Boltzmann equation in r²SCAN+U predicts that Fe2WO6 (No. 136) (temperature: 300) has a r2SCAN+U BTE mode-averaged phonon linewidth normalized by frequency at 300 K of 3.42 % and an off-diagonal share of the phonon thermal conductivity at 300 K in an r2SCAN+U BTE calculation of 8.80 %.

Boltzmann equation in r²SCAN+U predicts that LaMoO3 (No. 62) (temperature: 300) has a r2SCAN+U BTE mode-averaged phonon linewidth normalized by frequency at 300 K of 2.20 % and an off-diagonal share of the phonon thermal conductivity at 300 K in an r2SCAN+U BTE calculation of 7.12 %.

Boltzmann equation in r²SCAN+U predicts that Sr2MnO4 (No. 139) (temperature: 300) has a r2SCAN+U BTE mode-averaged phonon linewidth normalized by frequency at 300 K of 1.84 % and an off-diagonal share of the phonon thermal conductivity at 300 K in an r2SCAN+U BTE calculation of 2.45 %.

Boltzmann equation in r²SCAN+U gives Al2VO5 (No. 63) a r2SCAN+U BTE mode-averaged phonon linewidth normalized by frequency at 300 K of 8.41 %.

Boltzmann equation in r²SCAN+U gives Na2Ni3O5 (No. 2) (temperature: 300) a r2SCAN+U BTE mode-averaged phonon linewidth normalized by frequency at 300 K of 1.91 % and an off-diagonal share of the phonon thermal conductivity at 300 K in an r2SCAN+U BTE calculation of 8.93 %.

Boltzmann equation in r²SCAN+U predicts that ilmenite NiTiO3 (R-3) (temperature: 300, grain: 1) has a r2SCAN+U BTE mode-averaged phonon linewidth normalized by frequency at 300 K of 2.00 % and an off-diagonal share of the phonon thermal conductivity at 300 K in an r2SCAN+U BTE calculation of 4.00 %.

Boltzmann equation in r²SCAN+U gives NiAsO3 (No. 162) (temperature: 300) a r2SCAN+U BTE mode-averaged phonon linewidth normalized by frequency at 300 K of 1.36 % and an off-diagonal share of the phonon thermal conductivity at 300 K in an r2SCAN+U BTE calculation of 1.25 %.

Boltzmann equation in r²SCAN+U gives MnVO4 (No. 63) (temperature: 300) a r2SCAN+U BTE mode-averaged phonon linewidth normalized by frequency at 300 K of 2.70 % and an off-diagonal share of the phonon thermal conductivity at 300 K in an r2SCAN+U BTE calculation of 6.34 %.

Boltzmann equation in r²SCAN+U gives BaPr2NiO5 (No. 71) a r2SCAN+U BTE mode-averaged phonon linewidth normalized by frequency at 300 K of 9.62 %.

Boltzmann equation in r²SCAN+U gives Li4Ni3Ti3Sb2O16 (C2) (temperature: 300, grain: 50) a r2SCAN+U BTE mode-averaged phonon linewidth normalized by frequency at 300 K of 2.45 % and an off-diagonal share of the phonon thermal conductivity at 300 K in an r2SCAN+U BTE calculation of 9.45 %.

Boltzmann equation in r²SCAN+U predicts that Mn3(SeO3)4 (No. 14) (temperature: 300) has a r2SCAN+U BTE mode-averaged phonon linewidth normalized by frequency at 300 K of 2.80 % and an off-diagonal share of the phonon thermal conductivity at 300 K in an r2SCAN+U BTE calculation of 20.00 %.

Boltzmann equation in r²SCAN+U predicts that In3VO6 (R3) (temperature: 300) has a r2SCAN+U BTE mode-averaged phonon linewidth normalized by frequency at 300 K of 2.50 % and an off-diagonal share of the phonon thermal conductivity at 300 K in an r2SCAN+U BTE calculation of 5.00 %.

Boltzmann equation in r²SCAN+U gives Gd3CuO6 (No. 2) (temperature: 300, grain: 20) a r2SCAN+U BTE mode-averaged phonon linewidth normalized by frequency at 300 K of 2.64 % and an off-diagonal share of the phonon thermal conductivity at 300 K in an r2SCAN+U BTE calculation of 12.67 %.

Boltzmann equation in r²SCAN+U predicts that Cu2(PO4)F (No. 15) has a r2SCAN+U BTE mode-averaged phonon linewidth normalized by frequency at 300 K of 8.40 %.

Boltzmann equation in r²SCAN+U gives Lu2V2O7 (No. 2) (temperature: 300) a r2SCAN+U BTE mode-averaged phonon linewidth normalized by frequency at 300 K of 1.80 % and an off-diagonal share of the phonon thermal conductivity at 300 K in an r2SCAN+U BTE calculation of 6.00 %.

Boltzmann equation in r²SCAN+U gives K2NaCuF6 (No. 225) a r2SCAN+U BTE mode-averaged phonon linewidth normalized by frequency at 300 K of 14.3 %.

Boltzmann equation in r²SCAN+U gives Mn2Sn3O8 (No. 186) (temperature: 300) a r2SCAN+U BTE mode-averaged phonon linewidth normalized by frequency at 300 K of 1.53 % and an off-diagonal share of the phonon thermal conductivity at 300 K in an r2SCAN+U BTE calculation of 4.89 %.

Boltzmann equation in r²SCAN+U gives Rb2NiO2 (No. 139) a r2SCAN+U BTE mode-averaged phonon linewidth normalized by frequency at 300 K of 8.49 %.

Boltzmann equation in r²SCAN+U gives Mg3FeO4 (No. 12) (temperature: 300) a r2SCAN+U BTE mode-averaged phonon linewidth normalized by frequency at 300 K of 1.22 % and an off-diagonal share of the phonon thermal conductivity at 300 K in an r2SCAN+U BTE calculation of 3.16 %.

Boltzmann equation in r²SCAN+U predicts that DyCrO3 (Pnma) (temperature: 300, grain: 50) has a r2SCAN+U BTE mode-averaged phonon linewidth normalized by frequency at 300 K of 1.40 % and an off-diagonal share of the phonon thermal conductivity at 300 K in an r2SCAN+U BTE calculation of 3.48 %.

Boltzmann equation in r²SCAN+U gives BiCu7O12 (Im-3) a r2SCAN+U BTE mode-averaged phonon linewidth normalized by frequency at 300 K of 2.90 %.

Boltzmann equation in r²SCAN+U gives CaMn2SnO6 (No. 4) (temperature: 300) a r2SCAN+U BTE mode-averaged phonon linewidth normalized by frequency at 300 K of 2.20 % and an off-diagonal share of the phonon thermal conductivity at 300 K in an r2SCAN+U BTE calculation of 14.00 %.

Boltzmann equation in r²SCAN+U predicts that BaY2CoO5 (No. 14) (temperature: 300) has a r2SCAN+U BTE mode-averaged phonon linewidth normalized by frequency at 300 K of 3.36 % and an off-diagonal share of the phonon thermal conductivity at 300 K in an r2SCAN+U BTE calculation of 23.70 %.

Boltzmann equation in r²SCAN+U predicts that NaNi2H3S2O10 (C2/m) has a r2SCAN+U BTE mode-averaged phonon linewidth normalized by frequency at 300 K of 20 %.